First-principles data

We ran transition-state theory on rev-vdW-DF2//r²SCAN+rVV10 on the reaction O-H* + Mo(NtBu)2(NMe2)2 → O-Mo(NtBu)2(NMe2)* + HNMe2 (Mo(NtBu)2(NMe2)2 = bis(tert-butylimido)bis(dimethylamido)molybdenum) at a full inhibitor layer of bis(dimethylamino)dimethylsilane (bound by SiMe2(NMe2)2 + H* → SiC4H12N* + C2H7N; 2.1 per nm²) on OH-terminated amorphous SiO2 (4.1 OH nm⁻²) (1.45 nm² cell, gas at 10 Pa) (remark: not checked against measurements; from a constrained structure, not a true saddle; one patch of a glass that a learned potential made; the slab has a lower form; with estimated vibrations) and found that its log10 of the net rate per site in s⁻¹ at 150 °C, ignoring competing reactions is -12.6, its log10 of the net rate per site in s⁻¹ at 250 °C, ignoring competing reactions is -11.8 and its log10 of the net rate per site in s⁻¹ at 350 °C, ignoring competing reactions is -11.2.

When the reaction O-H* + Hf(NMe2)4 → O-Hf(NMe2)3* + HNMe2 (Hf(NMe2)4 = tetrakis(dimethylamido)hafnium) at a full inhibitor layer of (dimethylamino)trimethylsilane (bound by SiMe3(NMe2) + H* → SiC3H9* + C2H7N; 2.0 per nm²) on β-Si3N4(0001) with 6.0 OH/nm² and 6.0 NH/nm² (1.50 nm² cell, gas at 10 Pa) is calculated with transition-state theory on ωB97M-V//r²SCAN+rVV10 (remark: not checked against measurements; from a constrained structure, not a true saddle; the slab has a lower form; with estimated vibrations), the log10 of the net rate per site in s⁻¹ at 150 °C, ignoring competing reactions is -8.4, the log10 of the net rate per site in s⁻¹ at 250 °C, ignoring competing reactions is -7.3 and the log10 of the net rate per site in s⁻¹ at 350 °C, ignoring competing reactions is -6.6.